Simulation summary

With r2SCAN, we obtain for CrFe₆Mn [R3̄m] a mean Cr Bader volume of 11.3 Å3, a mean Mn Bader volume of 11.4 Å3 and a mean Fe Bader volume of 12.3 Å3. With r2SCAN, we obtain for GaSn2 [C2/m] a mean Ga Bader volume of 20.4 Å3 and a mean Sn Bader volume of 26.9 Å3. With r2SCAN, we obtain for Yb2Pd2In [P4/mbm] a mean Yb Bader volume of 16.3 Å3, a mean Pd Bader volume of 24.7 Å3 and a mean In Bader volume of 26.9 Å3. Calculations on Ca₂Pd₂Sr₃ [C2/m] with r2SCAN yield a mean Sr Bader volume of 28.1 Å3, a mean Ca Bader volume of 26.0 Å3 and a mean Pd Bader volume of 52.4 Å3.